DFT results

r2SCAN run on orthorhombic CuSe2Y (space group Pnma, No. 62) finished: r2SCAN band gap without spin-orbit coupling = 1.58 eV
r2SCAN shifted to the HSE06 gap run on tetragonal germanium (space group P4_2/mnm, No. 136) finished: RI (long-wavelength limit) = 3.52, electronic dielectric constant = 12.4, n(589 nm) = 5.13, long-wavelength birefringence = 0.150, optical birefringence at 589 nm = 0.137, lowest photon energy with direct absorption coefficient α_dir ≥ 1 μm⁻¹ = 1.72 eV; vs experimental value: Ge (amorphous): refractive index = 4 (long-wavelength limit); Ge (diamond, Fd-3m): electronic permittivity = 16 (298 K)
r2SCAN run on rhombohedral Ba2BiLaO6 (space group R-3, No. 148) finished: electron band mass = 0.57 m0
r2SCAN run on monoclinic CuHfZn11 (space group C2/m, No. 12) finished: Hf 5d partial density of states at the Fermi level per eV per Hf atom = 0.73, Cu 3d partial density of states at the Fermi level per eV per Cu atom = 0.048, Zn 3d partial density of states at the Fermi level per eV per Zn atom = 0.006
r2SCAN run on monoclinic C7Nb10 (space group C2/m, No. 12) finished: E_form = -0.61 eV/atom
r2SCAN shifted to the HSE06 gap run on CaPH (space group P21/m) finished: real part of the refractive index at 589 nm with the electric field 41° off the a axis = 2.73, refractive index nb at 589 nm = 2.82, RI at 589 nm (34° from the c axis) = 2.84
r2SCAN+U run on goethite (FeO(OH)) (space group Pnma) finished: iron electric field gradient (Vzz) = 2.31 ×10²¹ V/m², EFG asymmetry parameter η at the Fe site = 0.18, hydrogen electric field gradient (Vzz) = 3.34 ×10²¹ V/m², EFG asymmetry parameter η at the H site = 0.02, unsigned quadrupole coupling constant (QCC) of H = 0.231 MHz, highest NQR transition frequency for H = 0.174 MHz
r2SCAN run on tetragonal RuSb2U (space group P4/nmm, No. 129) finished: plasma energy = 2.86 eV, RMS Fermi velocity = 3.25 ×10⁵ m/s, ρ·λ = 24.3 ×10⁻¹⁶ Ω m², minimum unscreened plasma frequency = 1.62 eV, maximum Drude plasma frequency = 3.31 eV, resistivity–mean free path product along the best axis = 19.2 ×10⁻¹⁶ Ω m²